Computed values

KNaPH (P3m1) by vdW-DF2 => atomic volume 24.1 Å^3/atom